DFT-PBEsol run on Ni5Cu(11-20) slab (space group P-6m2), 4.9 Å film finished: specific surface energy = 2.60 J/m2
DFT (r2SCAN) run on BaNb2O6(100) slab (space group Pbam), 6.1 Å film finished: specific surface energy = 0.82 J/m2
DFT (r2SCAN) run on ordered Sn0.125Ge0.625Si0.25 (space group P3m1), As_{Si} center (site 3 of 4), 6.25% As finished: N(E) within ~0.4 eV of EF = 0.126 states/eV per atom
DFT (r2SCAN) run on CoNbGe2 (space group P4/nmm) finished: N(E) within ~0.2 eV of EF = 0.484 states/eV per atom